## iridium zinc germanide (Ir6Zn5Ge) (space group Cmmm), (010) surface plane, 12.7 Å thick layer
HSEsol results
density of states within about 0.2 eV of the Fermi energy: 0.297 states/eV per atom

## Ti2NbSi2C5 (space group P3m1), Nb(i)^{×}, 30-atom supercell, referenced to the pure elements
HSE06 results
remark: doubtful: it includes the strain energy of another functional's geometry
ΔE_f: -0.94 eV